iridium silicide (Ir₃Si₄) (Pnma) by r²SCAN -> volume per atom 15 A^3/atom
BaCsHO (F-43m) by r²SCAN -> volume per atom 26 A^3/atom
yttrium cadmium fluoride (Y₇CdF₂₃) (Pm) by r²SCAN -> volume per atom 12 A^3/atom
ScTiGa4 (I-4m2) by r²SCAN -> volume per atom 16 A^3/atom
silver tin telluride (Ag₂Sn₅Te₇) (P-1) by r²SCAN -> volume per atom 30 A^3/atom
Rb2SrB3CN2 (C2) by r2SCAN+rVV10 -> volume per atom 26 A^3/atom
platinum copper germanide (Pt₁₄CuGe) (P-1) by r²SCAN -> volume per atom 15 A^3/atom
Y₁₂O₂₅ (P1) by r2SCAN+rVV10 -> volume per atom 13 A^3/atom
Mg3HfTi5O3N6 (C2/m) by r²SCAN -> volume per atom 10 A^3/atom
lutetium zirconium carbide (Lu₆Zr₂₁C₂₆) (I4mm) by r²SCAN -> volume per atom 14 A^3/atom
antiperovskite Mg₃AsN (Pm-3m) by r2SCANh -> volume per atom 15 A^3/atom
gallium aluminum oxide (Ga₂Al₄O₉) (C2/c) by HSE -> volume per atom 9 A^3/atom
titanium molybdenum nitride (Ti₈Mo₃N₁₂) (C2/m) by r²SCAN -> volume per atom 10 A^3/atom
MgCuPS₄ (I-4) by r²SCAN -> volume per atom 21 A^3/atom
K₂HfO₄ (C2/c) by r²SCAN -> volume per atom 16 A^3/atom
Ta₉Y₃O₂₆F (P2₁/m) by r2SCANh -> volume per atom 12 A^3/atom